* SnPbSSe (P2/m): MACE-MPA-0 (machine-learned potential) (remark: without LO-TO splitting) highest phonon wavenumber at q = 0 (without LO–TO splitting) 196 cm^-1
* Sc2Ru3Co (R-3m), +2% strain along [0001], no Poisson relaxation: PET-OMat-S (machine-learned potential) E_strain 5.374 meV per atom, uniaxial stress (+ tensile, − compressive) 5.348 GPa
* SnReTe4 (C2/m): r2SCAN+rVV10 total magnetic moment per atom 0.25 Bohr magnetons per atom
* CoO (F-43m), spins tetrahedral: DFT-PBEsol (remark: doubtful) total magnetic moment per atom 0.00 Bohr magnetons per atom